Q: What does LC-ωPBE-D3(BJ)/SMD//B3LYP-D4 give for the aqueous cleavage of the Ta-N bond of TaO(OH)2-NHTaO(OH)2 (a cluster model of the oxidised surface of a nitride of Ta) by acid hydrolysis with H3O⁺ (3 further explicit waters, etchant at 1 mol/L, hydrolysis) (remark: this method missed its lab check; includes the metal's uptake of water; the metal may hold too few waters; forms with a further bridge, which can be much lower, were left out)?
A: The Gibbs energy change ΔG for forming the prereaction complex from the separated reactants at 25 °C is -108.0 kJ/mol, the G(TS) − ΣG(isolated reactants) for Ta–N bond cleavage at 25 °C is -61.8 kJ/mol and the G(product complex) − G(separated reactants) at 25 °C is -121.8 kJ/mol.

Q: What does ωB97M-V/C-PCM//B3LYP-D4 give for the NH3-assisted Ge-Si hydrolysis step in aqueous etching of SiGe (modeled by the GeH2(SiH3)-SiH3 cluster) (3 further explicit waters, etchant at 1 mol/L, direct path with no adduct) (remark: this method missed its lab check)?
A: The Gibbs energy change ΔG for forming the prereaction complex from the separated reactants at 25 °C is 36.7 kJ/mol, the intermediate free energy referenced to the free reactants (bond broken, entering group bonded to the centre, 25 °C) is 145.9 kJ/mol, the relative Gibbs energy of TS2 (hydrogen transfer, 25 °C, separated reactants as zero) is 155.6 kJ/mol and the G(product complex) − G(separated reactants) at 25 °C is 41.0 kJ/mol.

Q: What does ωB97M-V/SMD//B3LYP-D4 give for Si-N hydrolysis in Si(NHSiH3)2F-NHSiH3 (SiN cluster model, aqueous, ethylenediamine-assisted) (3 further explicit waters, etchant at 1 mol/L, associative path) (remark: this method missed its lab check)?
A: The Gibbs energy change ΔG for forming the prereaction complex from the separated reactants at 25 °C is 24.8 kJ/mol, the activation free energy from the separated reactants to the first transition state (Si–O bond formation) at 25 °C is 43.2 kJ/mol, the relative Gibbs energy of intermediate 1 (adduct, 25 °C, separated reactants = 0) is 27.9 kJ/mol, the Gibbs energy ΔG of the 2nd intermediate (addition complex) relative to the infinitely separated reactants at 25 °C is 4.2 kJ/mol, the Gibbs free energy change at 25 °C from the isolated reactants to the third transition state (transfer of hydrogen) is 32.3 kJ/mol and the G(INT3, adduct) − G(separated reactants) at 25 °C is 10.0 kJ/mol.

Task: estimate the r2SCAN-D4/SMD//B3LYP-D4 result for the aqueous cleavage of the Si-N bond of Si(OH)2-NH in the ring Si(OH)2NH(SiH2NH)2 (a cluster model of silicon nitride) by acid hydrolysis with H3O⁺ (3 further explicit waters, etchant at 1 mol/L, associative path) (remark: this method missed its lab check).
Answer: Gibbs energy change ΔG for forming the prereaction complex from the separated reactants at 25 °C 15.7 kJ/mol, activation free energy from the separated reactants to the first transition state (Si–O bond formation) at 25 °C 34.9 kJ/mol, relative Gibbs energy of intermediate 1 (adduct, 25 °C, separated reactants = 0) 22.0 kJ/mol, Gibbs energy ΔG of the 2nd intermediate (addition complex) relative to the infinitely separated reactants at 25 °C 36.2 kJ/mol and G(product complex) − G(separated reactants) at 25 °C -50.6 kJ/mol